Computed values

According to vdW-DF-cx, CrAs2 (chromium diarsenide) [Pnnm] (spins 90° spiral) has an electronic density of states near the Fermi level (within about 0.4 eV) of 0.509 states/eV per atom, a maximum atom-resolved spin moment of 1.892 μB and an energy relative to the ferromagnetically initialized state of 41.81 meV per Cr atom.

At the LDA level, InB7P6As2 [P3m1] shows an electronic density of states near the Fermi level (within about 0.4 eV) of 0.114 states/eV per atom.

At the GGA-PBEsol level, ZrPt5Co2 [I4/mmm] (spins alternating (001) planes) shows an electronic density of states near the Fermi level (within about 0.4 eV) of 0.949 states/eV per atom, a maximum atom-resolved spin moment of 1.907 μB and an energy relative to the ferromagnetically initialized state of 9.55 meV per Co atom.

At the WC level, FeN (iron mononitride) [I4/mmm] shows an electronic density of states near the Fermi level (within about 0.4 eV) of 1.085 states/eV per atom and a maximum atom-resolved spin moment of 2.280 μB.

At the r2SCAN-L level, the indium gallium arsenide In2GaAs3 [C2/m] (at 3 GPa) shows an electronic density of states near the Fermi level (within about 0.4 eV) of 0.297 states/eV per atom.

According to rVV10, ordered Zr0.2Ti0.8Te2 [P-3m1] has an electronic density of states near the Fermi level (within about 0.4 eV) of 0.549 states/eV per atom, an isotropic shear modulus μ (Hill approximation) of 20.10 GPa, a VRH-averaged elastic modulus E of 50.31 GPa, an elastic constant C11 of 75.92 GPa, an elastic constant C12 of 20.16 GPa and an elastic constant C13 of 17.97 GPa.

According to r2SCAN-L, ordered Al0.5In0.5Bi2Se4 [P2/m] has an electronic density of states near the Fermi level (within about 0.4 eV) of 0.374 states/eV per atom.

At the HSE level, ordered HfZrCSe0.5S0.5 [P-6m2] (P-6m2 order with 32% unlike pairs) shows an electronic density of states near the Fermi level (within about 0.4 eV) of 0.167 states/eV per atom.

At the MVS level, Sr2Cu2O5 [Pbam] shows an electronic density of states near the Fermi level (within about 0.4 eV) of 0.631 states/eV per atom.

At the r2SCAN-L level, SiPdGe [Pnma] shows an electronic density of states near the Fermi level (within about 0.4 eV) of 0.277 states/eV per atom.

At the WC level, intermetallic Ti5Al11 [P4mm] shows an electronic density of states near the Fermi level (within about 0.4 eV) of 0.484 states/eV per atom.

At the HSEsol+SOC level, the zirconium tantalum carbide Zr3TaC2 [C2/m] shows an electronic density of states near the Fermi level (within about 0.4 eV) of 0.461 states/eV per atom.

According to r²SCAN, Ti9Al3C2N [P-3m1] (-3.6% biaxial strain in the (10-10) plane) has an electronic density of states near the Fermi level (within about 0.4 eV) of 0.678 states/eV per atom, an elastic strain energy of 36.44 meV per atom and an average in-plane stress (σxx + σyy)/2 (tensile > 0) of -11.82 GPa.

According to SOGGA, intermetallic FeSnNi6 [P4/mmm] has an electronic density of states near the Fermi level (within about 0.4 eV) of 0.819 states/eV per atom, an electron spin polarization in an energy window around EF of -31.26 % and a maximum atom-resolved spin moment of 2.895 μB.

According to HSE, the yttrium antimonide YSb2 [P4/nmm] (on the lattice of USb2) has an electronic density of states near the Fermi level (within about 0.4 eV) of 0.562 states/eV per atom.

At the r²SCAN level, intermetallic IrPtCuAl3 [Cmmm] shows an electronic density of states near the Fermi level (within about 0.4 eV) of 0.282 states/eV per atom.

At the GGA-PBEsol level, intermetallic TaNb2Ni2Al7 [Cm] (at 16 GPa) shows an electronic density of states near the Fermi level (within about 0.4 eV) of 0.553 states/eV per atom.

At the GGA-PBEsol level, V3WSi2C6 [P3m1] (P3m1 order with 0% unlike pairs) (remark: doubtful: the average over energy may be far from the value at the Fermi level itself, and can even change the other way) shows an electronic density of states near the Fermi level (within about 0.4 eV) of 0.527 states/eV per atom.

According to GGA-PBEsol, intermetallic Mn3Fe9Co2Ni [Cm] (remark: doubtful) has an electronic density of states near the Fermi level (within about 0.4 eV) of 1.468 states/eV per atom, an electron spin polarization in an energy window around EF of 1.63 % and a maximum atom-resolved spin moment of 1.291 μB.

According to GGA-PBEsol, Cr2NbVO8 [Pmmm] (on the lattice of Ti2NbVO8) has an electronic density of states near the Fermi level (within about 0.4 eV) of 0.384 states/eV per atom, an electron spin polarization in an energy window around EF of 91.16 % and a maximum atom-resolved spin moment of 2.413 μB.

At the r2SCAN-L level, Sb4S3 [R-3m] shows an electronic density of states near the Fermi level (within about 0.4 eV) of 0.101 states/eV per atom.

At the r2SCAN+D3(BJ)-ATM level, Zr5NbC5 [C2/m] (+1.5% uniaxial strain along [001], other dimensions held) shows an electronic density of states near the Fermi level (within about 0.4 eV) of 0.315 states/eV per atom, an elastic strain energy of 3.865 meV per atom and a tension-positive uniaxial stress of 5.913 GPa.

At the LDA level, ordered ReSe1.25Te0.75 [P3m1] shows an electronic density of states near the Fermi level (within about 0.4 eV) of 0.879 states/eV per atom.

According to r²SCAN, the iron cobalt palladium boride Fe4Co3PdB4 [Amm2] (+5.4% shear strain between [100] and [010]) has an electronic density of states near the Fermi level (within about 0.4 eV) of 0.567 states/eV per atom, an electron spin polarization in an energy window around EF of -51.76 % and a maximum atom-resolved spin moment of 2.462 μB.

According to vdW-DF-C09, Hf2NiCu3AlGa [P3m1] (+0.75% biaxial strain in the (0001) plane) has an electronic density of states near the Fermi level (within about 0.4 eV) of 0.425 states/eV per atom.

According to r²SCAN, intermetallic Y9ZnGa2 [Cmmm] has an electronic density of states near the Fermi level (within about 0.4 eV) of 1.114 states/eV per atom.

At the MS-PBEl level, VWS3Se [P3m1] (at 6 GPa) shows an electronic density of states near the Fermi level (within about 0.4 eV) of 0.193 states/eV per atom, an electron spin polarization in an energy window around EF of -46.54 % and a maximum atom-resolved spin moment of 0.896 μB.

According to optB88-vdW, the tantalum vanadium zirconium selenide TaVZr2Se8 [P-1] has an electronic density of states near the Fermi level (within about 0.4 eV) of 0.433 states/eV per atom, an electron spin polarization in an energy window around EF of 56.41 % and a maximum atom-resolved spin moment of 1.828 μB.

According to LDA, the barium cobalt copper nitride Ba2CoCuN2 [Pmmm] has an electronic density of states near the Fermi level (within about 0.4 eV) of 0.593 states/eV per atom and a maximum atom-resolved spin moment of 0.000 μB.

According to LDA, ordered SrZn2Sn0.25Ge0.25Si1.5 [I-42m] has an electronic density of states near the Fermi level (within about 0.4 eV) of 0.192 states/eV per atom.

According to r²SCAN, Ta4NbSe10 [Cm] has an electronic density of states near the Fermi level (within about 0.4 eV) of 0.572 states/eV per atom.

At the r²SCAN level, Pd2NCl [P-6m2] (on the lattice of Cu2NCl) shows an electronic density of states near the Fermi level (within about 0.4 eV) of 0.771 states/eV per atom.